{"compound": "CsRbCl2", "space_group": "P4/mmm", "method": "r2SCAN+rVV10", "magnetic moment [μB per atom]": 0.00}
{"compound": "Al1 Ge3 Y2", "space_group": "Pnma", "method": "r2SCAN meta-GGA", "volume [Å³ per atom]": 21.1}
{"compound": "delafossite CuFeO2", "space_group": "R-3m", "method": "PBE+U", "formation energy [eV per atom]": -1.25, "lab value": "formation enthalpy = -127.3 kcal/mol (single crystal, 298 K)"}
{"compound": "Al1 Mn4 Y3 Zn1", "space_group": "C2/m", "method": "r2SCAN+rVV10", "magnetic moment [μB per atom]": 0.00}
{"compound": "Ge1 K1 Se4 Sm1", "space_group": "P21", "method": "r2SCAN meta-GGA", "density [g/cm³]": 4.64, "energy above competing phases [meV/atom]": -24, "lab value": "Ge1 K1 Se4 Sm1 (monoclinic): density = 4.76 g/cm³ (calculated from X-ray cell)"}
{"compound": "UNiAs", "space_group": "P63/mmc", "method": "r2SCAN meta-GGA", "volume [Å³ per atom]": 18.7}
{"compound": "As1 Eu1 Ir1", "space_group": "I41md", "method": "r2SCAN meta-GGA", "volume [Å³ per atom]": 21.6}
{"compound": "Gd1 La2 Ni6", "space_group": "I41/amd", "method": "r2SCAN meta-GGA", "magnetic moment [μB per atom]": 0.79}